Li5Ni3Ti2O10 (P-1)
functional: r2SCAN+U
electrons per atom (filled shells, Ni 3d): 8.2
band centre from the valence band top (filled shells, Ni 3d): -3.03 eV
electrons per atom (filled shells, Ti 3d): 1.9
band centre from the valence band top (filled shells, Ti 3d): -3.72 eV
electrons per atom (filled shells, O 2p): 5.1
band centre from the valence band top (filled shells, O 2p): -2.92 eV

BiRh3Ca2 (R-3m)
functional: r²SCAN
interband ε2 (0.5 eV): 104
interband ε2 (0.75 eV): 43
interband ε2 (1 eV): 43
interband ε2 (1.25 eV): 32
interband ε2 (1.5 eV): 28
interband ε2 (2 eV): 13

GaIn2Mg6 (P-62m)
functional: r²SCAN
nearest neighbours (Mg–Ga): 2.77 Å
nearest neighbours (Mg–In): 2.96 Å

CuSnB2O6 (P-1)
functional: r²SCAN
electron density of states mass: 18 m_e
effective density of conduction states at 300 K: 2e+21 per cm³
distance to the next conduction band of its spin: 0.00 eV
hole mass: 17 m_e
hole density of states mass: 18 m_e
effective density of valence states at 300 K: 1.9e+21 per cm³

Ni3Ir (I4/mmm)
functional: r²SCAN
states at the Fermi level: 1.12 per eV per atom

PdMnLaSi2 (I-4m2)
functional: r²SCAN
plasma frequency: 3.82 eV
rms Fermi velocity: 5.88 ×10⁵ m/s
resistivity times mean free path: 21.6 ×10⁻¹⁶ Ω m²
lowest plasma frequency: 3.53 eV
highest plasma frequency: 4.34 eV
resistivity times mean free path along best axis: 17.2 ×10⁻¹⁶ Ω m²

Sn2Ga2Ca2O9 (Pbcn)
functional: r²SCAN
elastic constant (C11): 195 GPa
elastic constant (C12): 82.8 GPa
elastic constant (C13): 103 GPa
elastic constant (C22): 254 GPa
elastic constant (C23): 80.2 GPa
elastic constant (C33): 170 GPa

AuSe6Cl2 (P-1)
functional: r2SCAN+rVV10 shifted to the HSE06 gap
refractive index at 589 nm (at 17° from a): 2.33
refractive index at 589 nm (at 24° from c): 3.03
refractive index at 589 nm (at 45° from b): 3.15

WLu2Ba3O9 (P-3m1)
functional: r²SCAN
mean Bader charge (Ba): 1.59 e
mean Bader charge (Lu): 2.16 e
mean Bader charge (W): 3.13 e
mean Bader charge (O): -1.36 e

BaSrS2 (P4/nmm)
functional: r2SCAN+rVV10
energy above hull: 25 meV/atom
cohesive energy: 5.03 eV/atom
density: 3.99 g/cm³

Cs2RbNpF8 (I-4m2)
functional: r2SCAN+U
energy above hull: 0.0 meV/atom
density: 4.86 g/cm³

Zn5AuSc6 (Cmmm)
functional: r²SCAN
mean Bader basin volume (Sc): 12.0 Å³
mean Bader basin volume (Au): 30.7 Å³
mean Bader basin volume (Zn): 24.0 Å³